DFT results

When a Ge dangling bond (backed by two Ge and one O) with added SH near the interface of HfO2 on Ge(001) (0.3 Å into the Ge from interface 2, the lower (001) face of Ge against HfO2) is calculated with TASK (remark: one site in one model; a metastable level in HSE06; a lower structure may be missing; the passivant also bonds to other atoms; the same calculation in HSE06 missed its lab check), the energy of the +2/+1 charge transition level above the valence-band maximum of germanium is 0.60 eV.